Computed values

clean molybdenum (110) surface, reaction Mo(PhEt)2 → C16H19Mo* + H* (by C-H scission; Mo(PhEt)2 = bis(ethylbenzene)molybdenum) at a full inhibitor layer of acetylacetone (enol) (bound by Hacac → C5H7O2* + ½ H2; 3.3 per nm²), surface cell area 1.54 nm²
functional: r²SCAN+rVV10
remark: not checked against measurements
transition-state energy relative to the separated reactants: 1.60 eV
E_a from the adsorbed state: 2.35 eV
ΔE_TS, inhibited minus uninhibited surface, each at its best site: 5.13 eV
reaction energy before product desorption, relative to the separated reactants: 0.69 eV

a-SiO₂ with an OH site density of 4.1 sites/nm², reaction O-H* + Ru(tmm)(CO)3 → O-Ru(CO)3(tmm·H)* (Ru(tmm)(CO)3 = tricarbonyl(trimethylenemethane)ruthenium) at a full inhibitor layer of tris(dimethylamino)(methyl)silane (bound by SiMe(NMe2)3 + H* → SiC5H15N2* + C2H7N; 1.4 per nm²), surface cell area 1.45 nm²
functional: HSE06-D3(BJ)//r²SCAN+rVV10
remark: not checked against measurements; from a constrained structure, not a true saddle; one patch of a glass that a learned potential made; the slab has a lower form
transition-state energy relative to the separated reactants: 0.95 eV
E_a from the adsorbed state: 1.65 eV
ΔE_TS, inhibited minus uninhibited surface, each at its best site: 0.83 eV

a-Si₃N₄ slab terminated by NH₂ (4.3 nm⁻²) and NH (4.3 nm⁻²), reaction [C2H3O2]* + Ru(PhEt)(Et-chd) → [C2H3O2]Ru(PhEt)* + Et-chd (Ru(PhEt)(Et-chd) = (1-ethyl-1,4-cyclohexadiene)(ethylbenzene)ruthenium) at a full inhibitor layer of acetic acid (bound by AcOH + NH2* → C2H3O2* + NH3; 4.3 per nm²), surface cell area 1.16 nm²
functional: rev-vdW-DF2//r²SCAN+rVV10
remark: not checked against measurements; from a constrained structure, not a true saddle; its edge-sharing tetrahedra may be unusually reactive; one patch of a glass that a learned potential made; the products lie above the transition state; the slab has a lower form
transition-state energy relative to the separated reactants: 1.74 eV

wz-CoO(0001) with 5.7 bridging OH nm⁻², as a model of the native oxide on cobalt, reaction MoCl5 → MoCl4* + Cl* at a full inhibitor layer of acetylacetone (enol) (bound by Hacac + OH* → C5H7O2* + H2O; 2.8 per nm²), surface cell area 1.40 nm²
functional: optB88-vdW//r²SCAN+rVV10
remark: not checked against measurements; a higher saddle may lie on the way; from a constrained structure, not a true saddle; its electronic state is in doubt; this method nearly closes the oxide's gap
transition-state energy relative to the separated reactants: -2.26 eV
E_a from the adsorbed state: 1.03 eV
ΔE_TS, inhibited minus uninhibited surface, each at its best site: 1.69 eV

bare TiN(100) surface, reaction [C4H10O3P]* + Ru(chd)(CO)3 → [C4H10O3P]Ru(chd)(CO)2* + CO (Ru(chd)(CO)3 = tricarbonyl(1,3-cyclohexadiene)ruthenium) at a full inhibitor layer of butylphosphonic acid (bound by BuPO3H2 → PC4H10O3* + ½ H2; 5.6 per nm²), surface cell area 1.78 nm²
functional: r²SCAN+rVV10
remark: not checked against measurements; from a constrained structure, not a true saddle
transition-state energy relative to the separated reactants: 7.70 eV

clean ruthenium (0001) surface, reaction HfCp(NMe2)3 → C11H22HfN3* + H* (by C-H scission; HfCp(NMe2)3 = (cyclopentadienyl)tris(dimethylamido)hafnium) at a full inhibitor layer of 1,3-dimethylimidazol-2-ylidene (bound by IMe → C5H7N2* + ½ H2; 3.8 per nm²), surface cell area 1.57 nm²
functional: optB88-vdW//r²SCAN+rVV10
remark: not checked against measurements; from a constrained structure, not a true saddle
transition-state energy relative to the separated reactants: 3.22 eV
E_a from the adsorbed state: 4.08 eV
ΔE_TS, inhibited minus uninhibited surface, each at its best site: 5.39 eV

a-MoO₃ with 4.1 OH/nm² (Mo native oxide model), reaction O-H* + Hf(NMe2)4 → O-Hf(NMe2)3* + HNMe2 (Hf(NMe2)4 = tetrakis(dimethylamido)hafnium) at a full inhibitor layer of (dimethylamino)trimethylsilane (bound by SiMe3(NMe2) + H* → SiC3H9* + C2H7N; 2.7 per nm²), surface cell area 1.46 nm²
functional: HSE06-D3(BJ)//r²SCAN+rVV10
remark: not checked against measurements; a surface atom is drawn up, over an unknown barrier; from a constrained structure, not a true saddle; its electronic state is in doubt; may be too low, as electrons probably enter the slab's coarsely sampled conduction band; one patch of a glass that a learned potential made; the top may be a constrained point on the way into the layer
transition-state energy relative to the separated reactants: 0.18 eV

hydrogenated amorphous silicon carbide (a-SiC:H, 42 at.% H, Si₄₀C₄₄H₆₀ cell), reaction Si-C + H2O → Si-OH + H-C of one molecule with one Si-C bond, attack at Si in 4-fold C coordination, breaking a typical 1.88 Å bond to C, which has 2 H and 2 Si nearest neighbors and bond angles of 107°, 108° and 111° with that bond
functional: rev-vdW-DF2 on r²SCAN+rVV10 geometries
remark: barely checked against measurements; the glass is a bond-switching model; probably about 0.2 eV too low, to judge by coupled cluster on molecules
transition-state energy relative to the gas-phase molecule and pristine glass: 2.47 eV
barrier to reaction from the molecule's energetically most favourable state beside the bond: 2.85 eV